| crystal | space group | functional | result |
|---|---|---|---|
| Ba6Au2O | P2_1/c | r²SCAN | average Ba Bader charge 0.89 e; average Au Bader charge -1.92 e; average O Bader charge -1.50 e |
| Y6Si2C | P2_1/c | r²SCAN | average Y Bader charge 1.26 e; average Si Bader charge -2.56 e; average C Bader charge -2.41 e |
| La2CuZn4Ga3 | P-4m2 | r²SCAN | average La Bader charge 1.49 e; average Cu Bader charge -0.41 e; average Zn Bader charge -0.27 e; average Ga Bader charge -0.49 e |
| ordered Hf2.5Ti0.5Ru2 | P4/mmm | r²SCAN | average Hf Bader charge 1.26 e; average Ti Bader charge 0.26 e; average Ru Bader charge -1.64 e |